Calculated properties

formula  space group  system  theory  remark  saddle-point energy relative to the initial state [eV]
tetragonal lanthanum silicide LaSi₂  I4₁/amd  vacancy-mediated Si self-diffusion jump, 2.44 Å jump with fractional vector -0.5, 0, 0.08  r2SCAN  not checked against measurements  0.57